DFT results

Calculations on Cs2Mn2VS4 in Ibam with r2SCAN+rVV10 yield a volume of 25 Å³/atom.
With PBE, we obtain for YInO3 in P6_3/mmc a magnetic moment of 0.0 μB/atom.
With r²SCAN, we obtain for LiMnTe2 in P3121 a magnetic moment of 1.0 μB/atom.
Calculations on Na7Fe2O2F9 in C2/m with r2SCAN+U yield a volume of 14 Å³/atom.
With PBE, we obtain for LuUAl4 in F-43m a largest atomic moment of 2.31 μB, a magnetisation of 0.00 T, a size of the spin polarisation at Fermi level of 0.0 % and a lead of parallel spins over the best other order of -8 meV per magnetic atom.
With r²SCAN, we obtain for Na7Co4O12 in C2 (remark: the magnetic order is undecided) a largest atomic moment of 0.99 μB, a magnetisation of 0.25 T and a size of the spin polarisation at Fermi level of 100 %.
With r²SCAN, we obtain for BaAl2Si4 in I4/mmm a calculated band gap of 0.0 eV.
With r²SCAN, we obtain for Mg4H(BH4)7 in Cm a formation energy of -0.2 eV/atom.
With r²SCAN, we obtain for BaLaF4 in P4/mmm a formation energy of -4.0 eV/atom.
With r²SCAN, we obtain for VW2GaB4 in Pmmm a density of 11.17 g/cm³, an energy above competing phases of 132 meV/atom, a cohesive energy of 6.37 eV/atom and a states at Fermi level of 0.29 per eV per atom.
Calculations on GdScBi in I4/mmm with r²SCAN yield a largest atomic moment of 7.45 μB, a magnetisation of 1.25 T, a size of the spin polarisation at Fermi level of 61 % and a lead of parallel spins over the best other order of 48 meV per magnetic atom.
Calculations on Ba2Si5N8 in R3m with r²SCAN yield a bulk modulus of 134 GPa.
With r2SCAN+D4, we obtain for (POCl3)(Cl2) in P21/m a formation energy of -0.9 eV/atom.
With r²SCAN, we obtain for YbNiGa2 in Cmcm a formation energy of -0.6 eV/atom.
With r2SCAN+U, we obtain for NiFe2F6 in C2/m a volume of 12 Å³/atom.
With r²SCAN, we obtain for LiEu3N2 in P-3m1 a magnetic moment of 3.4 μB/atom.
With r2SCAN+rVV10, we obtain for Ca2ThI6 in P2/m a magnetic moment of 0.0 μB/atom.
Calculations on Fe4Co2IrPd in P4/mmm with r²SCAN yield a formation energy of -0.1 eV/atom.
Calculations on Ra2MgUO6 in Fm-3m with r²SCAN yield a volume of 15 Å³/atom.
With PBE, we obtain for BaU2Te6 in Immm a largest atomic moment of 2.29 μB, a magnetisation of 0.00 T, a size of the spin polarisation at Fermi level of 0.0 % and a lead of parallel spins over the best other order of -1 meV per magnetic atom.
With r2SCAN+rVV10, we obtain for ordered AuI2.5Br0.5 in P1 a calculated least direct gap of 0.56 eV.
With PBE, we obtain for PdCr2O6 in P4_2/mnm a density of 5.66 g/cm³, an energy above competing phases of 90 meV/atom, a cohesive energy of 4.80 eV/atom and a states at Fermi level of 0.12 per eV per atom.
Calculations on UAs in Pm-3m with r²SCAN (remark: the crystal is unstable) yield an energy given off in reacting with ice of 3.95 eV per molecule.
Calculations on CeSn4As5 in R-3m with r²SCAN (remark: the magnetic order is undecided) yield a magnetic moment of 0.0 μB/atom.
Calculations on NaLaS4 in C2 with r²SCAN yield a magnetic moment of 0.0 μB/atom.
With r2SCAN+U, we obtain for Fe2Cr3O8 in P6_3mc a magnetic moment of 0.0 μB/atom.
With r2SCAN+rVV10, we obtain for RbPbCl3 in Pnma a density of 4.50 g/cm³, an energy above competing phases of 46 meV/atom and a cohesive energy of 3.35 eV/atom.
With PBE, we obtain for MnFeCoAs in F-43m a largest atomic moment of 2.86 μB, a magnetisation of 1.24 T, a size of the spin polarisation at Fermi level of 100 % and a lead of parallel spins over the best other order of 111 meV per magnetic atom.
With PBEsol+DMFT at 600 K, we obtain for ErCrO3 in Pnma (remark: 4f levels left out) a magnetic ions' share of the states at the poorer edge of that gap of 78 %.
Calculations on MgFe2F6 in C2/m with r2SCAN+U yield a volume of 12 Å³/atom.
Calculations on Li2MnBr4 in Cmmm with r2SCAN+U yield a formation energy of -1.5 eV/atom.
With r2SCAN+rVV10, we obtain for Ba2AgBi in Fm-3m a calculated band gap of 0.3 eV.